Simulation summary

| crystal | symmetry | system | theory | remark | result |
|---|---|---|---|---|---|
| TiWCu | P4/nmm | - | PET-OMat-S (machine-learned potential) | - | V/N 14.8 A^3/atom |
| SrMg6Ge2 | P4/mmm | arsenic-on-germanium substitution (AsGe), sublattice concentration 1/8 | DFT (PBEsol) | - | ΔE_sub -0.55 eV |
| NbSi4C5 | I-4m2 | - | DFT (r2SCAN) | - | D(E) averaged from about 0.4 eV below to about 0.4 eV above E_F 0.289 states/eV per atom |
| Sc5Pd4Zn | P4/mmm | - | optPBE-vdW | - | D(E) averaged from about 0.2 eV below to about 0.2 eV above E_F 0.759 states/eV per atom |
| Sc6Zn5Sn | Cmmm | (010) surface, 14.2 Å film | hybrid DFT (HSE06) | doubtful: it includes the strain energy of another functional's geometry | surface energy σ 1.52 J m⁻² |
| RhNiP | P4/nmm | - | DFT (LDA) | - | D(E) averaged from about 0.4 eV below to about 0.4 eV above E_F 0.217 states/eV per atom |
| BaCrO4 | Cmcm | (001) surface, 11.9 Å film | TASK | - | ionization potential 7.13 eV |
| PtAg3 | I4/mmm | Au substituting for Ag (site 1 of 2), 1 in 24 | DFT (PBEsol) | - | ΔE_sub -0.11 eV |
| NbW2Ge2Si4 | Fmm2 | hafnium-on-niobium substitution (HfNb), sublattice concentration 1/4 | DFT (PBEsol) | - | D(E) averaged from about 0.4 eV below to about 0.4 eV above E_F 0.232 states/eV per atom |
| BaInAs | Pnma | - | r2SCAN-L | doubtful: it includes the strain energy of another functional's geometry | ΔE_f -0.95 eV atom⁻¹ |
| V4AlC2P | P-6m2 | - | DFT (PBEsol) | - | D(E) averaged from about 0.2 eV below to about 0.2 eV above E_F 0.445 states/eV per atom; G_H 150.2 GPa; polycrystalline Young's modulus (Hill) 362.2 GPa; elastic stiffness constant C11 378.6 GPa; elastic stiffness constant C12 88.94 GPa; elastic stiffness constant C13 138.3 GPa |
| PbSnSSe | P21/m | (010) surface plane, 6.3 Å thick film | HSE12s | - | computed band gap E_g 0.93 eV |